According to rev-vdW-DF2, a two-dimensional crystal of Hf2SSe2Te (space group No. 6) (layer number N = 1) has a valence band maximum below the vacuum level of 5.1 eV. According to HSE06@PBE, Sb4SeS3Te2 (space group No. 6) has a calculated E_gap of 0.6 eV.